Compound; Symmetry; Functional; Result
Nb2Mo3O14; P21/m; r2SCAN+U; magnetization M 0.0 Bohr magnetons per atom
KPb2MgZnV3O12; I41/a; r2SCAN+U; "mass per unit volume 5.56 g/cm^3; formation energy with respect to competing phases 7 meV/atom"
Sn(NH3)IF; P1; rev-vdW-DF2; formation enthalpy -0.8 eV per atom
PrCuAl; P-62m; r²SCAN; "mass per unit volume 6.15 g/cm^3; formation energy with respect to competing phases -3 meV/atom; D(EF) 0.66 per eV per atom"
BaIn4Te7; Pmn2_1; HSE06; calculated VBM–CBM gap 1.6 eV
NaLi2Ca3Mg3SbAs2Te3; P31m; r²SCAN; volume 26 Å³ per atom
Na5Sb(111) slab; Pmmn; r²SCAN; surface energy γ 0.2 J/m²
AgScS2; Fd-3m; r2SCAN+rVV10; bulk modulus 85 GPa